Y2In3(100) surface (P4/mbm, tetragonal); r²SCAN; surface energy σ 1.00 J m-2
Hf5Sn2(11-20) surface (R-3m, rhombohedral); r²SCAN; vacuum work function 4.18 eV
NiBe3 (I4/mmm), (112) surface; r²SCAN; ΔE_ads of undissociated H2O at the r²SCAN level -0.56 eV
TiPd2Cu (I4/mmm), (110) surface; r²SCAN; vacuum work function 4.05 eV
CdGaSbTe (R3m), (11-20) surface; HSE06, as a correction to r²SCAN+rVV10; ionisation potential at the HSE06 level 5.08 eV; HSE06 electron affinity of the most stable surface 4.21 eV
Zr5O2N (C2/c, monoclinic), Br_i center; r²SCAN; change in cell volume induced by one extra bromine atom 25.0 Å3; difference in total cell magnetic moment (with minus without one interstitial Br atom) 0.00 Bohr magnetons
K2Mo2O7(001) surface (P-1, triclinic); the study of adsorption in HSE06 (starting from r²SCAN's structures); HSE06 adsorption energy of OH 2.92 eV
Sr4As2O (I4/mmm, tetragonal); r²SCAN+rVV10; theoretical density 4.52 g/cm³; E_hull (compound itself excluded from the hull) -43 meV atom⁻¹; cohesive energy (E_coh) 4.27 eV/atom
D019 ZrNi3 (P63/mmc), (20-21) surface, no spin; GGA-PBEsol; vacuum work function 4.41 eV
Ba3ZnNb2O9 (P-3m1), (01-12) surface; r²SCAN; H2O adsorption energy at a metal or metalloid cation site -0.89 eV; NH3 adsorption energy at a metal or metalloid cation site -0.71 eV; cation-site adsorption energy of H2O relative to that of NH3 -0.18 eV
NaAuGe (Imm2, orthorhombic), V_Na[0] center, Na-rich conditions; r²SCAN; E_form 1.66 eV
Ba8Sr8Ti15SiO48 (I4mm, tetragonal); r²SCANh; calculated energy band gap 3.08 eV
ScInN2 (Pna21, orthorhombic); r²SCAN; B_0 143 GPa
TmFe4B (P6/mmm, hexagonal); r²SCAN (remark: 4f moments left out); magnetic moment per atom 1.39 μB/atom; vs experiment: saturation moment per atom = 0.193 μB (CeCo4B type, 4.2 K)
Sc2TiPt3 (Immm, orthorhombic); GGA-PBEsol; magnetic moment per atom 0.00 μB/atom
Zr8Nb7PdC16 (P-1, triclinic); r²SCAN; rigidity modulus 173 GPa; E-modulus 425 GPa
LaMg4Ir (P-62m, hexagonal); r²SCAN; magnetic moment per atom 0.00 μB/atom
La2NiRh (Amm2, orthorhombic); r²SCAN; B_0 69 GPa
MnAl5 (P-62m); r²SCAN; mean E_vac for a set of vacancies 0.90 eV
L12 Ag3Au (Pm-3m); r²SCAN+rVV10; theoretical density 12.73 g/cm³; E_hull (compound itself excluded from the hull) -5 meV atom⁻¹; cohesive energy (E_coh) 3.39 eV/atom; density of states at the Fermi level 0.24 per eV per atom
Ni6AlSi (P4/mmm, tetragonal); r²SCAN; B_0 220 GPa
SmMn6Ge6(0001) surface (P6/mmm, hexagonal); RPBE; surface energy σ 1.40 J m-2
LiZn2GaSe4 (I-42m, tetragonal); r²SCAN+rVV10; mean atomic volume 22.6 Å^3/atom
La2Be2O5 (C2/c); r²SCAN; B_0 153 GPa